{"compound": "Ba2GeP2", "space_group": "P2_1/c", "method": "r²SCAN+rVV10", "net magnetization [μB/atom]": 0.00}
{"compound": "BeGaAsTe", "space_group": "P-42_1m", "method": "r2SCAN", "net magnetization [μB/atom]": 0.00}
{"compound": "Li3Ni4CrO8", "space_group": "C2/m", "method": "r2SCAN", "net magnetization [μB/atom]": 0.31}
{"compound": "Lu2O2(SeO3)", "space_group": "Cc", "method": "r²SCAN+rVV10", "net magnetization [μB/atom]": 0.00}
{"compound": "Ba2SnTe4", "space_group": "I-42m", "method": "r2SCAN", "net magnetization [μB/atom]": 0.00}
{"compound": "ScTi3S6", "space_group": "C2/m", "method": "r2SCAN", "net magnetization [μB/atom]": 0.00}
{"compound": "BaSb2O6", "space_group": "P-31m", "method": "r²SCANh", "net magnetization [μB/atom]": 0.00}
{"compound": "wolframite-type NiMoO4", "space_group": "P2/c", "method": "r2SCAN", "net magnetization [μB/atom]": 0.00}
{"compound": "NaCaLa2Sb3", "space_group": "Cc", "method": "r²SCAN+rVV10", "net magnetization [μB/atom]": 0.00}
{"compound": "La5Ni2Sn", "space_group": "I4/mcm", "method": "PBEsol", "net magnetization [μB/atom]": 0.00}
{"compound": "Re2TcC", "space_group": "P-3m1", "method": "PBE", "net magnetization [μB/atom]": 0.00}
{"compound": "(C4N2Cl4)(Cl2)2", "space_group": "P-1", "method": "r²SCAN+D4", "net magnetization [μB/atom]": 0.00}
{"compound": "CsBa2Ta3O8S2", "space_group": "P4/mmm", "method": "PBE", "net magnetization [μB/atom]": 0.00}
{"compound": "MnNi3", "space_group": "P6_3/mmc", "method": "r2SCAN", "net magnetization [μB/atom]": 1.37, "lab value": "MnNi3 (Cu3Au type (L1_2), Pm-3m): saturation moment per atom 1.02 μB"}
{"compound": "SrSnN2", "space_group": "Pbca", "method": "r2SCAN", "net magnetization [μB/atom]": 0.00}
{"compound": "MgFeF6", "space_group": "P4_2nm", "method": "r²SCAN+U", "net magnetization [μB/atom]": 0.00}